Computed values

RS-DDH predicts that F substituting for O (2-fold site) in Rb3NaRu2O8 (space group P-3m1) (1 in 24) has a M$_{tot}$ per cell of 11 μB and a largest local magnetic moment (spin contribution) of 0.954 μB.